{"formula": "Ir(111) surface with a 1/4 ML (2×2) oxygen overlayer in fcc hollow sites", "case": "Ge atom (in ClGe; bonded to Cl, and to 3 Ir of the surface) of reacted GeCl4 (split into ClGe (on Ir) and 3 × Cl (on Ir)), coverage = 0.98/nm2", "xc": "r2SCAN+rVV10", "remark": "other products may be lower", "length of the Ge–Cl bond [Å]": 2.10, "shortest Ge–Ir_surf bond distance [Å]": 2.43, "length of the longest bond from germanium to surface iridium [Å]": 2.44, "height h above the top non-H atom of the adsorbate-free slab [Å]": 0.7}
{"formula": "2×1-reconstructed Ge(100) slab with both atoms of every dimer singly Cl-terminated", "case": "surface Ge atom (bonded to Cl and 3 Ge; 2.0 Å below the surface's top heavy atom; one of 8 alike)", "xc": "r2SCAN+rVV10", "length of the Ge–Cl bond [Å]": 2.15, "minimum bond distance r_min(Ge–Ge) [Å]": 2.45, "upper end of the Ge–Ge bond-length range [Å]": 2.52}